Computed values

Na2BaSrP2 (P-4m2) was studied in r2SCAN, where its lowest Γ-point phonon frequency excluding acoustic modes (imaginary reported as negative) equals 66.81 cm⁻¹. Within PET-MAD-S 1.6 (machine-learned potential), Sr2PbS3 (P-3m1) is found to have a lowest Γ-point phonon frequency excluding acoustic modes (imaginary reported as negative) of 46.94 cm⁻¹, an isotropic average of the lattice thermal conductivity tensor at 300 K of 1.984 W/m-K, an in-plane (⊥ c) lattice thermal conductivity at 300 K of 2.246 W/m-K, a phonon thermal conductivity along the c-axis at 300 K of 1.459 W/m-K and a κ_l,avg (300 K, no isotope scattering) of 1.990 W/m-K. Within r2SCAN, Co2Ni2GePb (P4mm) (remark: doubtful: the run may have ended in a false, metastable or unconverged electronic or spin state) is found to have a lowest Γ-point phonon frequency excluding acoustic modes (imaginary reported as negative) of -136.2 cm⁻¹. Ag2MnSiS3Se (Cm) was studied in r2SCAN, where its lowest Γ-point phonon frequency excluding acoustic modes (imaginary reported as negative) equals 39.80 cm⁻¹. LaNb2Ru3 (P4/mmm) (+1.6% biaxial strain parallel to (100)) was studied in SevenNet-0 (machine-learned potential), where its lowest Γ-point phonon frequency excluding acoustic modes (imaginary reported as negative) equals 39.79 cm⁻¹. Pd2InSn (P4/mmm) was studied in HSE06, where its lowest Γ-point phonon frequency excluding acoustic modes (imaginary reported as negative) equals 74.77 cm⁻¹. Within r2SCAN, In3AlP3As (Amm2) (+2.4% biaxial strain parallel to (010)) is found to have a lowest Γ-point phonon frequency excluding acoustic modes (imaginary reported as negative) of 55.94 cm⁻¹. Within HSE06, Ta2NbWRu2 (Cmmm) (uniaxial strain ∥ [001]: -1.5%) is found to have a lowest Γ-point phonon frequency excluding acoustic modes (imaginary reported as negative) of 102.6 cm⁻¹. SrNiBr6 (R-3m) (lattice fixed to that of RaNiBr6) was studied in r2SCAN, where its lowest Γ-point phonon frequency excluding acoustic modes (imaginary reported as negative) equals -30.76 cm⁻¹. Zn2SnTe4 (I-4) was studied in r2SCAN+D3(BJ), where its lowest Γ-point phonon frequency excluding acoustic modes (imaginary reported as negative) equals 53.58 cm⁻¹. Within r2SCAN, PrOF (P4/nmm) is found to have a lowest Γ-point phonon frequency excluding acoustic modes (imaginary reported as negative) of 91.05 cm⁻¹. Within SevenNet-l3i5 (machine-learned potential), YTaO4 (Cmc21) is found to have a lowest Γ-point phonon frequency excluding acoustic modes (imaginary reported as negative) of 66.52 cm⁻¹. Mg2In2O5 (R3m) (uniaxial strain ∥ [0001]: +1.5%) was studied in r2SCAN, where its lowest Γ-point phonon frequency excluding acoustic modes (imaginary reported as negative) equals 65.48 cm⁻¹, its mean electronic dielectric constant ε_∞ equals 3.659, its directionally averaged long-wavelength refractive index equals 1.913 and its optical birefringence (extraordinary minus ordinary) equals -0.055. Within Stillinger-Weber (force field), Hg5S2Se2Te (I-4m2) is found to have a lowest Γ-point phonon frequency excluding acoustic modes (imaginary reported as negative) of 35.29 cm⁻¹. InGaAlP3 (P3m1) (+1% biaxial strain parallel to (0001)) was studied in PBEsol, where its lowest Γ-point phonon frequency excluding acoustic modes (imaginary reported as negative) equals 57.65 cm⁻¹, its isotropic average of the lattice thermal conductivity tensor at 300 K equals 30.74 W/m-K, its in-plane (⊥ c) lattice thermal conductivity at 300 K equals 34.97 W/m-K, its phonon thermal conductivity along the c-axis at 300 K equals 22.29 W/m-K and its κ_l,avg (300 K, no isotope scattering) equals 31.22 W/m-K. Pt2AgAu (P2/m) ((001) biaxial strain, ε_∥ = +2%, ε_⊥ = 0) was studied in PET-MAD-S 1.6 (machine-learned potential), where its lowest Γ-point phonon frequency excluding acoustic modes (imaginary reported as negative) equals 64.14 cm⁻¹.